formula; space group; case; functional; calculated bandgap [eV]; expt.
TiVIr6; P-6m2, hexagonal; -; HSEsol; 0.0; -
LiBi4Nb3O14; C2/c, monoclinic; [001]–[010] shear strain: +1.5%; DSH+SOC; 4.5; unstrained LiBi4Nb3O14 (C2/c): band gap = 3.0 eV
Ti7Cr; I4/mmm, tetragonal; -; HSE06; 0.0; -
CoMn2NbO6; P1, triclinic; -; HSE06; 1.4; -